Computed values

triclinic TlCoFe₂Br₈ (space group No. 1)
functional: r2SCAN+U+rVV10 shifted to the HSE06 gap
n at 589 nm along the indicatrix axis 36° from the crystallographic c axis: 2.13
index of refraction at 45° to the b-axis for a wavelength of 589 nm: 2.16
index of refraction at 589 nm along a principal axis tilted 13° from a: 2.17

rhombohedral Ba₃CdPtO₆ (space group No. 167)
functional: r2SCAN shifted to the HSE06 gap
refractive index perpendicular to the c axis at 589 nm: 2.15
real part of the refractive index for E ∥ c at 589 nm: 2.27

AgCu2TaS4 (space group I-42m)
functional: r2SCAN shifted to the HSE06 gap
refractive index perpendicular to the c axis at 589 nm: 3.37
real part of the refractive index for E ∥ c at 589 nm: 3.87

Ca2LaSbO6 (space group P21/c)
functional: r2SCAN shifted to the HSE06 gap
RI at 589 nm (close to the ab-plane normal): 1.89
index of refraction at 589 nm along a principal axis tilted 4° from a: 1.92
refractive index at 589 nm for light polarized along b: 1.93

tetragonal Ti₂Ni₂InBi (space group No. 122)
functional: r2SCAN shifted to the HSE06 gap
refractive index perpendicular to the c axis at 589 nm: 4.43
real part of the refractive index for E ∥ c at 589 nm: 4.32

rhombohedral Li₄SmY₃S₈ (space group No. 166)
functional: r2SCAN shifted to the HSE06 gap
refractive index perpendicular to the c axis at 589 nm: 2.48
real part of the refractive index for E ∥ c at 589 nm: 2.37

monoclinic Sr₃LaCo₄O₁₂ (space group No. 6)
functional: r2SCAN+U shifted to the HSE06 gap
index of refraction at 6° to the b-axis for a wavelength of 589 nm: 2.38
n at 589 nm along the indicatrix axis 8° from the crystallographic c axis: 2.44
n (λ = 589 nm, E nearly ⊥ bc): 2.73

orthorhombic KCuPO₄ (space group No. 61)
functional: r2SCAN shifted to the HSE06 gap
real part of the refractive index for E ∥ a at 589 nm: 1.72
refractive index at 589 nm for light polarized along b: 1.62
real part of the refractive index for E ∥ c at 589 nm: 1.68

SrCaNF (space group R3m)
functional: r2SCAN shifted to the HSE06 gap
refractive index perpendicular to the c axis at 589 nm: 2.16
real part of the refractive index for E ∥ c at 589 nm: 2.15

triclinic C₃₃H₃₄BLiN₂O₆ (space group No. 1)
functional: r2SCAN+rVV10 shifted to the HSE06 gap
n at 589 nm along the indicatrix axis 36° from the crystallographic c axis: 1.63
index of refraction at 51° to the b-axis for a wavelength of 589 nm: 1.81
index of refraction at 589 nm along a principal axis tilted 35° from a: 1.84

monoclinic Cs₂TiBr₄Cl₂ (space group No. 12)
functional: r2SCAN+rVV10 shifted to the HSE06 gap
index of refraction at 589 nm along a principal axis tilted 24° from a: 2.06
n at 589 nm along the indicatrix axis 23° from the crystallographic c axis: 2.19
refractive index at 589 nm for light polarized along b: 2.20

tetragonal Li₂GaAlS₄ (space group No. 82)
functional: r2SCAN shifted to the HSE06 gap
refractive index perpendicular to the c axis at 589 nm: 2.15
real part of the refractive index for E ∥ c at 589 nm: 2.17

tetragonal CuCr₂O₄ (space group No. 141)
functional: r2SCAN+U shifted to the HSE06 gap
refractive index perpendicular to the c axis at 589 nm: 2.80
real part of the refractive index for E ∥ c at 589 nm: 3.29

tetragonal FeAsO₄ (space group No. 82)
functional: r2SCAN+U shifted to the HSE06 gap
refractive index perpendicular to the c axis at 589 nm: 1.70
real part of the refractive index for E ∥ c at 589 nm: 1.68

monoclinic CaZn₂(OH)₆·2H₂O (space group No. 14)
functional: r2SCAN shifted to the HSE06 gap
index of refraction at 589 nm for light polarized perpendicular to the ab-plane: 1.56
refractive index at 589 nm for light polarized along b: 1.57
real part of the refractive index for E ∥ a at 589 nm: 1.58

orthorhombic Hg₂GeO₄ (space group No. 70)
functional: r2SCAN shifted to the HSE06 gap
real part of the refractive index for E ∥ a at 589 nm: 2.09
refractive index at 589 nm for light polarized along b: 2.10
real part of the refractive index for E ∥ c at 589 nm: 2.27

monoclinic Na₄CdH₆ (space group No. 9)
functional: r2SCAN shifted to the HSE06 gap
index of refraction at 589 nm along a principal axis tilted 20° from a: 1.69
n at 589 nm along the indicatrix axis 43° from the crystallographic c axis: 1.71
refractive index at 589 nm for light polarized along b: 1.71

tetragonal Rb₃BeH₅ (space group No. 140)
functional: r2SCAN shifted to the HSE06 gap
refractive index perpendicular to the c axis at 589 nm: 1.66
real part of the refractive index for E ∥ c at 589 nm: 1.68

CaLaMnMoO6 (space group Pc)
functional: r2SCAN+U shifted to the HSE06 gap
RI at 589 nm (close to the ab-plane normal): 2.46
index of refraction at 589 nm along a principal axis tilted 7° from a: 2.58
refractive index at 589 nm for light polarized along b: 2.64

FeTe6O13 (space group P-1)
functional: r2SCAN+U shifted to the HSE06 gap
index of refraction at 589 nm along a principal axis tilted 42° from a: 2.25
index of refraction at 52° to the b-axis for a wavelength of 589 nm: 2.36
index of refraction at 589 nm along a principal axis tilted 48° from a: 2.37

C13H18ClNO2 (space group P-1)
functional: r2SCAN+rVV10 shifted to the HSE06 gap
index of refraction at 15° to the b-axis for a wavelength of 589 nm: 1.55
index of refraction at 589 nm along a principal axis tilted 38° from a: 1.79
n at 589 nm along the indicatrix axis 25° from the crystallographic c axis: 2.10

triclinic C₁₂H₁₅NO₄ (space group No. 2)
functional: r2SCAN+rVV10 shifted to the HSE06 gap
n (λ = 589 nm, E nearly ⊥ bc): 1.54
index of refraction at 27° to the b-axis for a wavelength of 589 nm: 1.93
n at 589 nm along the indicatrix axis 11° from the crystallographic c axis: 2.23

rhombohedral IrTe₆Cl₃ (space group No. 167)
functional: r2SCAN shifted to the HSE06 gap+SOC
refractive index perpendicular to the c axis at 589 nm: 3.87
real part of the refractive index for E ∥ c at 589 nm: 4.51

triclinic MoNCl₃ (space group No. 2)
functional: r2SCAN+rVV10 shifted to the HSE06 gap
index of refraction at 35° to the b-axis for a wavelength of 589 nm: 2.35
n at 589 nm along the indicatrix axis 43° from the crystallographic c axis: 2.47
index of refraction at 589 nm along a principal axis tilted 11° from a: 2.62

monoclinic AgCoTeO₆ (space group No. 9)
functional: r2SCAN+U shifted to the HSE06 gap
index of refraction at 589 nm along a principal axis tilted 45° from a: 4.06
n at 589 nm along the indicatrix axis 42° from the crystallographic c axis: 3.49
refractive index at 589 nm for light polarized along b: 3.08

triclinic C₁₅H₁₆N₂O₄S (space group No. 2)
functional: r2SCAN+rVV10 shifted to the HSE06 gap
index of refraction at 589 nm along a principal axis tilted 14° from a: 1.72
RI at 589 nm (close to the ab-plane normal): 1.76
index of refraction at 5° to the b-axis for a wavelength of 589 nm: 1.81

monoclinic LaScGeO₅ (space group No. 15)
functional: r2SCAN shifted to the HSE06 gap
index of refraction at 589 nm along a principal axis tilted 7° from a: 1.88
RI at 589 nm (close to the ab-plane normal): 1.94
refractive index at 589 nm for light polarized along b: 1.97

orthorhombic K₂BeTe₂ (space group No. 72)
functional: r2SCAN+rVV10 shifted to the HSE06 gap
real part of the refractive index for E ∥ a at 589 nm: 2.22
refractive index at 589 nm for light polarized along b: 2.25
real part of the refractive index for E ∥ c at 589 nm: 2.35

In2SnBr6 (space group R3)
functional: r2SCAN+rVV10 shifted to the HSE06 gap
refractive index perpendicular to the c axis at 589 nm: 2.27
real part of the refractive index for E ∥ c at 589 nm: 2.26

monoclinic GdSbBr₆ (space group No. 5)
functional: r2SCAN+rVV10 shifted to the HSE06 gap
index of refraction at 589 nm for light polarized perpendicular to the ab-plane: 2.11
real part of the refractive index for E ∥ a at 589 nm: 2.17
refractive index at 589 nm for light polarized along b: 2.18

C19H15BBrNO2 (space group P-1)
functional: r2SCAN+rVV10 shifted to the HSE06 gap
index of refraction at 589 nm along a principal axis tilted 18° from a: 1.77
RI (λ = 589 nm, close to the ac-plane normal): 1.98
n at 589 nm along the indicatrix axis 29° from the crystallographic c axis: 2.28

triclinic AgMgPO₄ (space group No. 2)
functional: r2SCAN shifted to the HSE06 gap
n at 589 nm along the indicatrix axis 18° from the crystallographic c axis: 1.76
index of refraction at 35° to the b-axis for a wavelength of 589 nm: 1.77
index of refraction at 589 nm along a principal axis tilted 10° from a: 1.79